- bulk Si (Fd-3m) containing C_Si defects at a site fraction of 0.463% (2.3×10²⁰ cm⁻³), periodic charge-neutral doping, pristine r2SCAN lattice constants, SOC not included: r2SCAN (remark: not checked against measurements) ΔE_VBM (doped minus undoped, host cores aligned) 0.000 eV, unfolded weight at the valence band edge Ev 98 %, projection of the VBM state onto C 0.4 %, CBM shift upon doping, with host-core alignment 0.003 eV, Bloch spectral weight of the CB edge 99 %, C character at the bottom of the conduction band 0.4 %
- antipolar orthorhombic Pbca HfO2 with an aluminum cation fraction of 6.25% and a compensating oxygen-vacancy concentration of 1.56% of O sites, lattice-matched to the polar phase's (111) plane under 0% biaxial strain, own minimum-energy orientation, cation disorder from a single Hf30Al2O63 SQS: PBEsol (remark: not checked against measurements) smallest of the three pseudocubic lattice parameters 4.984 angstrom, intermediate pseudocubic lattice constant 5.020 angstrom, longest pseudocubic axis 5.196 angstrom
- amorphous SiO2 with 4.1 OH per nm², band of the symmetric Si-O stretch of O bonded to C and Si (mixed with the skeletal bend at Si bonded to C and three O; Si-C stretch of CH2 bonded to C and Si; one mode per cell) at the reacting site after the step O-H* + Si(nPr)(OMe)3 → O-Si(nPr)(OMe)2* + MeOH, 1.5 nm² cell: rev-vdW-DF2 (remark: such values missed their lab check in r2SCAN+rVV10; one small patch, and a learned potential made the glass; the product may have lower forms) harmonic wavenumber 779 cm⁻¹
- monoclinic ZrO2 [P21/c], Ir on Zr's site: HSE06 shortest Ir–O bond length, q = 0 1.95 angstrom, Ir dopant offset from the lattice site at q = 0 0.24 angstrom, shortest Ir–O bond length, q = -1 2.00 angstrom, Ir dopant offset from the lattice site at q = -1 0.31 angstrom, shortest Ir–O bond length, q = -3 1.99 angstrom, Ir dopant offset from the lattice site at q = -3 0.95 angstrom
- Nb(NtBu)(NEt2)3 adsorbed on hydroxylated α-Al2O3(0001), with 15.3 bridging OH per nm², coverage 0.73 per nm², intact: RPBE-D3//r2SCAN+rVV10 (remark: not checked against measurements) adsorption energy E_ads (negative = exothermic) -1.29 eV
- cluster of 4 Pt atoms on Mo(110), energetically preferred flat adsorption geometry: r2SCAN+rVV10 r_min(Pt-Pt) within the cluster 2.69 angstrom, min. distance to a surface molybdenum atom 2.51 angstrom, Q_Bader of the cluster -2.88 e, cluster-projected net spin moment, Hirshfeld scheme 0.0 μB, cluster adhesion energy referenced to the unrelaxed gas-phase cluster in its supported shape (positive means bound) 20.54 eV
- Al(CH3CH(CH2)CH3)2(acetylacetonate) adsorbed on IrAl(110) with mixed Al–Ir termination, acac: acetylacetonate: RPBE//rev-vdW-DF2 (remark: the same calculation in rev-vdW-DF2 missed its lab check) E_ads (negative if bound) 0.79 eV, formation energy taking Al(s), CH4(g), H2O(g) and H2(g) as the reference states 11.71 eV
- gas-phase reaction AsH2(OMe) → AsH3 + HCHO: PBE0-D3(BJ) (remark: not checked against measurements) reaction enthalpy ΔHr at T = 298 K 70.7 kJ/mol, ΔrS(298 K, 1 bar) 145 J/(mol K)
- cubic diamond (C), substitutional Au (AuC), charge state -1, 2 unpaired electrons, free-carrier scattering neglected, defect concentration 1 × 10²⁰ cm⁻³, T = 300 K, RTA: r2SCAN + T-matrix and Boltzmann transport (remark: this method missed its lab check on dopants that give free carriers; leaves out scattering by the defect's spin or reorientation; rough, as its spin state depends on the k-points) ν at 50% cumulative κL 16 THz, cutoff phonon mean free path for 50% accumulation of κ_lat 66 nm
- HCOO on CH2CHCH2/Rh(111) at a precoverage of 3.0 CH2CHCH2/nm², simulation cell of 1.01 nm² in the surface plane: rev-vdW-DF2 total net Bader charge summed over the adsorbate atoms -0.59 e, work function change upon adsorption, ΔΦ -0.01 eV, largest harmonic frequency of the adsorbed species 2905 cm⁻¹
- gas-phase reaction [Sc(NHMe)3]2 → 2 Sc(NHMe)3: a collision-limit estimate on CCSD(T)//PBE0-D3(BJ) (remark: not checked against measurements) upper-bound log10 k(p→∞) at 200 °C, with k in s⁻¹ -10.4, upper-bound log10 k(p→∞) at 300 °C, with k in s⁻¹ -5.1, upper-bound log10 k(p→∞) at 400 °C, with k in s⁻¹ -1.3
- polar orthorhombic (Pca21) HfO2 with Gd on 12.5% of the cation sites and Ta on 12.5% of the cation sites, no applied stress, Hf24Gd4Ta4O64 quasirandom supercell (one configuration), homogeneous reversal via polar-spacer layer interchange: HSE06 on r2SCAN+rVV10 geometries (remark: another path to the same state is lower; 4f levels left out) calculated band gap (at the transition state) 5.8 eV
- gaseous PH2(iPr), name: isopropylphosphine: ωB97M-V without VV10//ωB97X-D3(BJ) (remark: not checked against measurements) rotationally averaged electronic polarisability in the static limit 10.0 Å3
- the reaction CH3C(C)CH* → CH3CC* + CH* on Si-terminated Mo3Si(110): r2SCAN+rVV10//rev-vdW-DF2 (remark: not checked against measurements) reaction energy with each species adsorbed separately 1.16 eV
- [Fe(CN)(H2O)5]²⁺ in aqueous solution, octahedral, sextet, ligand bound by 1 C; ligand, in any protonation state: cyanide: B3LYP-D4/C-PCM with 12 explicit outer waters (remark: a structure keeps a stray imaginary mode) mean Fe–C_ligand bond distance 2.146 angstrom, Fe–water bond distance (avg.) 2.051 angstrom, number of hydrogen bonds donated to outer-sphere water molecules 10, count of accepted hydrogen bonds from outer-sphere water 1
- InGaZnO4 (amorphous, low density, 5.24 g/cm³), O vacancy (charge +1; the missing O was bonded to 2 Ga and 1 Zn; nearest metals Zn at 1.8 Å, Ga at 1.8 Å, Ga at 2.8 Å, Ga at 3.7 Å and In at 3.9 Å): LAK on r2SCAN geometries (remark: not checked against measurements; a learned potential made the glass; this form is never the stable one in HSE06) root-mean-square width of the entire electron spin resonance spectrum arising from indium, gallium and hydrogen hyperfine interactions 87.5 mT, standard deviation of the full EPR spectrum due to In, Ga and H hyperfine splittings excluding the largest-contributing nucleus 15.0 mT, spin participation number divided by the number of atoms in the cell (N ≈ 170) 0.034
- oxygen vacancy near the a-Al2O3/a-InGaZn4O7 interface, distance to interface 1 = 0.2 Å, in a-Al2O3, nearest neighbors 1 × Al, 1 × Ga, 2 × Zn: TASK (remark: one site in one model; a nearby site is lower; a lower state of another sort isn't counted; not converged with the cell's size; a lower structure may be missing; the same calculation in HSE06 missed its lab check) (+2/0) charge transition level above the a-InGaZn4O7 VBM 1.81 eV
- an isolated pair of neutral V and Tc atoms, lowest electronic state found, relative to the separate atoms: scalar-relativistic MP2 (remark: not checked against measurements) E_int at R = 0.7 Å 522.1 eV, E_int at R = 0.8 Å 287.9 eV, E_int at R = 0.9 Å 161.3 eV, E_int at R = 1 Å 90.47 eV, E_int at R = 1.1 Å 48.76 eV
- clean hexagonal La2O3(0001), adsorbed product of the step MoO2Cl2 → MoO2Cl* + Cl*, surface concentration Γ = 0.83 nm⁻²: r2SCAN on r2SCAN+rVV10 geometries (remark: the product may have lower forms) ΔE_vac (adsorbate-covered minus adsorbate-free surface) 1.60 eV
- amorphous In-Ga mixed oxide with a molar In-to-Ga ratio of 3:1, In atom (bonded to 6 O at 2.07 to 2.41 Å), defect-free, melt-quenched sample 4: LAK on r2SCAN geometries (remark: such values missed their lab check, which had only other elements; a learned potential made the glass) quadrupole coupling constant C_Q of ¹¹⁵In -166 MHz
- the aqueous reaction HOOCCOOH + Sn(OH)3(OGa(OH)2(H2O)) → Ga(OH)2(OC(O)(C(O)(OH)))(H2O) + Sn(OH)4, undissociated molecules at 1 mol/L in pure water, no explicit solvent: r2SCAN-D4/SMD//B3LYP-D4 (remark: checked against only a few measurements) Gibbs free energy of reaction at 25 °C -25.1 kJ/mol
- As1 Ga1, interstitial Al (Al_i), q = +3, without phonon-carrier scattering: r2SCAN + T-matrix and Boltzmann transport (remark: this method missed its lab check on dopants that give free carriers; the defect's scattering is probably a little low) lattice thermal conductivity (LTC) with 1 × 10^17 defects/cm^3 at T = 300 K 42.5 W/(m·K), lattice thermal conductivity at 300 K for a defect concentration of 1 × 10¹⁸ cm⁻³ 42.2 W/(m·K), κph (T = 300 K, n_def = 1 × 10¹⁹ cm⁻³) 39.1 W/(m·K), lattice thermal conductivity at 300 K for a defect concentration of 1 × 10²⁰ cm⁻³ 26.3 W/(m·K), κL at 300 K with 1 × 10²¹ defects/cm³ 12.8 W/(m·K)
- gas-phase dissociative ionization e⁻ + ZnMe(OEt) → ZnMe⁺ + OEt + 2 e⁻: B2GP-PLYP-D3(BJ)//ωB97X-D3(BJ) (remark: not checked against measurements; a structure keeps a stray imaginary mode) thermochemical reaction threshold ΔE(0 K) 10.97 eV
- formation of [Ni(CHO2)(H2O)5]⁺ from [Ni(H2O)6]²⁺ and CHO2⁻ with release of H2O in aqueous solution, ligand, in any protonation state: formate: LC-ωPBE-D3(BJ)/SMD//B3LYP-D4 with no outer waters (remark: the same calculation in ωB97M-V/SMD missed its lab check; the method's mean absolute error on like measurements is 8.8 log units) lg K for complex formation at 25 °C 7.1
- CH3CH2OH* → CH3CHOH* + H* on Cu(111): rev-vdW-DF2 (remark: not checked against measurements) reaction energy with each species adsorbed separately 0.91 eV
- dissociation of CF3SF5 into SF5CF2 and F in the gas phase, parent molecule: trifluoromethylsulfur pentafluoride: PBE0-D3(BJ)//ωB97X-D3(BJ) (remark: not checked against measurements) bond dissociation energy at 0 K 5.07 eV
- h-BN-like Al0.67Sc0.33N with 4.17% Y substitution on the cation sublattice, layers constrained to be planar, zero external stress, random alloy modelled by one Al30Sc16Y2N48 SQS: r2SCAN+rVV10 effective coordination number of Al 4.5, mean bond length around Al 1.980 angstrom, effective coordination number of Sc 4.8, mean bond length around Sc 2.117 angstrom, effective coordination number of Y 4.9, mean bond length around Y 2.218 angstrom
- HfO2 in the polar orthorhombic Pca2_1 structure with La replacing 3.12% and Al replacing 3.12% of the cations, charge-balanced by vacancies on 1.56% of the O sites, no applied stress, Hf30LaAlO63 quasirandom supercell (one configuration), homogeneous reversal via polar-spacer layer interchange: HSE06 on r2SCAN+rVV10 geometries (remark: another path to the same state is lower) calculated band gap (at the transition state) 5.1 eV
- Ru(cymene)(chd) adsorbed on Ru(0001) precovered with 5.0 H per nm², 1.59 nm² cell, chd: 1,3-cyclohexadiene, cymene: p-cymene: RPBE//rev-vdW-DF2 (remark: the same calculation in rev-vdW-DF2 missed its lab check on clean surfaces; the search may have missed a lower arrangement of the layer) E_ads (negative if bound) 1.18 eV, change in adsorbate binding energy from the clean surface (positive = weakened, negative = strengthened) 0.14 eV
- Cu2O(100) slab with 5.6 bridge-bonded OH per nm² (native Cu oxide model), reaction Ru(acac)2(CO)2 → Ru(acac)2(CO)* + CO (Ru(acac)2(CO)2 = bis(acetylacetonato)dicarbonylruthenium), lateral cell area: 1.43 nm²: r2SCAN+rVV10 d(Ru–O) of the new bond in the product 2.13 angstrom
- amorphous oxide with a metal composition of In:Ga:Zn = 1:4:1, O atom (of a hydroxyl; neighbours Ga at 1.90 Å (which has 5 O), Ga at 2.00 Å (6 O); H at 0.963 Å; 0.96 Å from the defect) at interstitial H (charge -1; as a hydroxyl; nearest metals Ga at 2.4 Å, Ga at 2.4 Å, Ga at 2.5 Å, In at 2.7 Å and In at 2.9 Å): r2SCAN (remark: not checked against measurements; a learned potential made the glass; metals trap two of the electrons, and in HSE06 such forms are almost never as stable as charge +1; includes a lasting rearrangement of the glass; without the cell's charged background, about 0.2 eV higher per unit of positive charge; with the core hole its sign may differ) initial-state ΔBE(O 1s) vs. the O mean in the defect-free film 0.45 eV, ΔEB(O 1s, initial state) with respect to the same site in the defect-free cell 0.47 eV
- bare RuAl(110) surface, surface Al atom (bonded to 6 Ru and 3 Al, and to O of the adsorbate; 0.1 Å above the adsorbate-free surface's top heavy atom) beside intact adsorbed HCHO, surface concentration Γ = 1.00 nm⁻²: r2SCAN ΔSCF on r2SCAN+rVV10 geometries (remark: its lab check passed, but had no case like this; its calibration, in a metal, may not carry over) Al 2p3/2 binding energy (referenced to the Fermi level, calibrated to one measured line) 72.27 eV